Compound & Symmetry & Theory & Splitting of the top two valence bands [eV] \\
\hline
cubic Li3 Na1 O12 Pa4 & Im-3 & r²SCAN & 0.00 \\